DFT results

| compound | symmetry | system | theory | remark | result |
|---|---|---|---|---|---|
| AuAl2 | No. 225 | vacancy-mediated Ta diffusion, replacing aluminum, with an aluminum-site vacancy as its partner | r2SCAN meta-GGA | - | Bader charge of Ta (in the lowest state) 0.53 e; magnetic moment of Ta (in the lowest state) 0 μB; relaxation volume (in the lowest state) 0.7 Å³; shortest Ta-Al distance (in the lowest state) 2.72 Å; shortest Ta-Au distance (in the lowest state) 2.98 Å |
| uncovered, distorted (100) face of TaN in its cubic phase | - | surface Ta atom (bonded to 5 N, and to C of the adsorbate; 0.6 Å below the adsorbate-free surface's top heavy atom; one of 2 alike) beside intact adsorbed thiophene, adsorption density 0.65 nm⁻² | r2SCAN on r2SCAN+rVV10 geometries | the thin slab distorts; the surface is metastable, as it has a lower form | Bader charge of Ta (ground state) 1.96 e; Bader charge of Ta (with the core hole, counting its charge) 1.44 e |
| non-crystalline InGaZnO4 carrying 6.9 OH per nm² of surface | - | Ta atom (in C8H19N2Ta; bonded to 2 N, and to 3 O of the surface) of the adsorbed product of the step O-H* + O-Ta(NtBu)(NEt2)2* → (O)2Ta(NtBu)(NEt2)* + HNEt2 (earlier: Ta(NtBu)(NEt2)3 binds at O-H and loses NEt2 as HNEt2), adsorption density 0.86 nm⁻² | r2SCAN on r2SCAN+rVV10 geometries | one small patch, and a learned potential made the glass; the surface is metastable, as it has a lower form; the product may have lower forms | Bader charge of Ta (ground state) 2.53 e; Bader charge of Ta (with the core hole, counting its charge) 2.35 e; adsorbate's gain of Bader electrons with the core hole (which overstates the charge transfer) 0.42 |
| HfZrO4 | No. 7 | Mg-Ta pair (Mg_Hf–Ta_Hf), polar orthorhombic phase, Hf and Zr in alternate (001) planes, charge -1, atom: Ta with 7 O at 1.87 to 2.25 Å, part of the defect | r2SCAN meta-GGA | - | Bader charge of Ta (ground state) 2.91 e |